First-principles data

Calculations on MnCoAl12 (Amm2) with SG4 yield a DOS near EF (about ±0.4 eV) of 0.347 states/eV per atom. Calculations on B2 MnPd (Pm-3m) with LDA yield a DOS near EF (about ±0.4 eV) of 0.721 states/eV per atom and a maximum local spin moment of 3.716 μ_B. Experimentally, MnPd (P4/mmm) has an ordered moment of 4.4 μB (for Mn, neutron diffraction). With GFN1-xTB (tight binding), we obtain for SSe7TaW3 (Pm) a DOS near EF (about ±0.4 eV) of 0.379 states/eV per atom. With HSE06, we obtain for Ga substituting for Ge (next to 2 Ge, 7 Si, 3 Ti and 2 Zr) in ZrTi3Ge3Si5 (P2) (1 in 9) a DOS near EF (about ±0.4 eV) of 0.306 states/eV per atom. With LDA, we obtain for AlFe4GaTi2 (Pmma) a DOS near EF (about ±0.4 eV) of 1.075 states/eV per atom, a degree of spin polarisation around EF of -23.22 % and a maximum local spin moment of 0.529 μ_B. Calculations on P substituting for As in CuGeAsS (R3m) (6.25% P) with r²SCAN yield a DOS near EF (about ±0.4 eV) of 0.089 states/eV per atom. Calculations on As2BaIrNi (F222) with SOGGA yield a DOS near EF (about ±0.4 eV) of 0.758 states/eV per atom. Calculations on Bi(Ti) in GaNTi2 (P63/mmc) (sublattice concentration 1/16) with LDA yield a DOS near EF (about ±0.4 eV) of 0.488 states/eV per atom. With LDA, we obtain for vanadium replacing Ta (site 2 of 2) in 4Hb-Se2Ta (25% V doping) a DOS near EF (about ±0.4 eV) of 0.561 states/eV per atom and a maximum local spin moment of 0.655 μ_B. Calculations on neutral Ge(Mo) (next to 2 V) in Ge2Mo5V (P-4m2) (supercell size: 32 atoms) with r2SCAN+D3(BJ) yield a DOS near EF (about ±0.4 eV) of 0.527 states/eV per atom. Calculations on Sb substituting for Ti in FeB-type TiSi (Pnma) (1 in 16) with r²SCAN yield a DOS near EF (about ±0.4 eV) of 0.452 states/eV per atom. Calculations on Al7Cu2NiPt2 (Cm) with LDA yield a DOS near EF (about ±0.4 eV) of 0.413 states/eV per atom. Calculations on Pd(Mo) in MoP2 (Cmc21) (sublattice concentration 1/12) with HSE06 yield a DOS near EF (about ±0.4 eV) of 0.131 states/eV per atom. Calculations on La8PdSn2 (C2/m) with r²SCAN (remark: doubtful: it relaxed to a cell whose proportions differ from the given one's by over 8%) yield a DOS near EF (about ±0.4 eV) of 1.041 states/eV per atom, a G_VRH of 12.42 GPa, an E_Hill of 33.60 GPa, a ν (Hill average) of 0.352, a longitudinal wave speed cL in a polycrystal of 2.846 km s⁻¹ and a shear sound speed (polycrystalline) of 1.359 km s⁻¹. With HSEsol, we obtain for Fe5Ir7 (Cmmm) (remark: not the ground state) a DOS near EF (about ±0.4 eV) of 0.563 states/eV per atom, a degree of spin polarisation around EF of -3.32 % and a maximum local spin moment of 3.509 μ_B. Calculations on neutral V(Ti) (site 1 of 3) in N6NbTi3Zr2 (Pmm2) (supercell size: 48 atoms) with r²SCAN yield a DOS near EF (about ±0.4 eV) of 0.385 states/eV per atom. Calculations on Ti(Hf) (14-fold site) in Hf4O (Pm-3m) (sublattice concentration 1/32) with r2SCAN+D3(BJ)+SOC yield a DOS near EF (about ±0.4 eV) of 0.681 states/eV per atom. With BEEF-vdW, we obtain for Ag8Ir (I4/mmm) a DOS near EF (about ±0.4 eV) of 0.459 states/eV per atom. Calculations on a neutral Se interstitial in Sr2Cu3Se2O2 (I4/mmm) (36-atom cell) with r2SCAN+SOC (remark: doubtful: a missing or small moment may come from starting with too little spin, or none) yield a DOS near EF (about ±0.4 eV) of 0.313 states/eV per atom. With PBEsol, we obtain for Hf(Sc) (next to 4 Ag, 3 Ga and 1 Zn) in Ag2GaSc4Zn (R-3m) (sublattice concentration 1/16) a DOS near EF (about ±0.4 eV) of 0.948 states/eV per atom. With HSE06, we obtain for Au8NbTi (P4/m) a DOS near EF (about ±0.4 eV) of 0.271 states/eV per atom, a degree of spin polarisation around EF of 29.24 % and a maximum local spin moment of 0.884 μ_B. With HSE06, we obtain for neutral V(Ti) in In5Ti2Zr (I4/mmm) (supercell size: 32 atoms) a DOS near EF (about ±0.4 eV) of 0.394 states/eV per atom. With r2SCAN+rVV10, we obtain for Co4InO8 (F-43m) a DOS near EF (about ±0.4 eV) of 0.742 states/eV per atom, a degree of spin polarisation around EF of -44.06 % and a maximum local spin moment of 0.181 μ_B. Calculations on CoV2Se4 (C2/m) with AM05 (remark: doubtful: the average over energy may be far from the value at the Fermi level itself, and can even change the other way) yield a DOS near EF (about ±0.4 eV) of 0.825 states/eV per atom.